First-principles data

Task: estimate the r2SCAN-L result for a neutral Zn interstitial in KZnB3O6 (space group P-1) (44-atom cell, from the pure elements) (remark: doubtful: it includes the strain energy of another functional's geometry).
Answer: defect formation energy 2.06 eV

Q: What does PBEsol give for the (001) surface of V2PtNi8 (space group C2/m) (10.8 Å film)?
A: The mean distance to the nearest neighbour is 2.419 Å, the distance between the film's outermost nuclei is 10.12 Å and the shortest distance between two atoms is 2.381 Å.

Task: estimate the r2SCAN result for a (100)-oriented tetragonal Ag3 Pt1 surface (space group I4/mmm, tetragonal) (6.1 Å thick).
Answer: theoretical band gap 0.00 eV

Q: What does r2SCAN give for V_Ti[0] in trigonal C4 Mo2 Si1 Ti1 (space group P3m1, trigonal) (32-atom simulation cell, with respect to the elemental phases)?
A: The defect formation energy is 5.70 eV.

Q: What does optB88-vdW give for the (100) surface of Sc3As2Se (space group Immm) (7.6 Å film)?
A: The density of states within about 0.2 eV of the Fermi level is 0.528 states/eV per atom.

Task: estimate the r2SCAN result for a (100)-oriented tetragonal Ga5 Ti2 surface (space group P4/mbm, tetragonal) (18.1 Å thick).
Answer: surface energy 1.65 J/m²

Q: What does PBEsol give for the (100) surface of Pd3Ag4 (space group Immm) (4.2 Å film)?
A: The surface energy is 1.54 J/m².

Q: What does HSE06 give for Pb3Sn3S4Se2 (space group P-1) (remark: doubtful: the cell's symmetry or starting geometry may have kept it from a lower structure)?
A: The theoretical widest gap near the Fermi level is 0.242 eV and the theoretical gap between filled and empty levels is 0.242 eV.